| Formula | Case | Method | Remark | NQCC C_Q for ¹⁷O [MHz] |
|---|---|---|---|---|
| amorphous InGaZnO4 of low density (5.24 g/cm³) | O atom (bonded to 2 In and 1 Ga; 3.04 Å from the defect) at an O vacancy holding one H (charge -1; as H on metal; the missing O was bonded to 2 In and 1 Ga; nearest metals In at 1.6 Å, In at 2.0 Å, In at 2.9 Å, In at 3.5 Å and Ga at 3.5 Å) | HSE06 on r²SCAN geometries | such values missed their lab check; a learned potential made the glass; metals trap two of the electrons, and in HSE06 such forms are almost never as stable as charge +1 | 3.78 |